First-principles data

α-Al2O3, N dopant on an O site neighboring a Cl dopant on an O site, charge +2
functional: DFT-r2SCAN
remark: such values missed their lab check, which had only other elements
ΔEB(Al 2p) w.r.t. perfect bulk (initial-state approx., 1 atom, 3.7 Å from defect center): 1.02 eV

wurtzite AlN (P63mc), Ge on N's site, charge -1
functional: DFT-r2SCAN
remark: such values missed their lab check, which had only other elements
average initial-state Al 2p core-level shift (CLS, binding-energy scale) from pristine bulk for 3 atoms in the shell 2.2 Å from the defect center, lower in value of the shell's 2 environments: -1.06 eV
initial-state ΔEB(Al 2p) w.r.t. perfect crystal (one atom at r = 2.2 Å from defect center, higher-valued of 2 site types at this r): -0.82 eV
ΔEB(Al 2p) w.r.t. perfect bulk (initial-state approx., 1 atom, 2.9 Å from defect center): -0.03 eV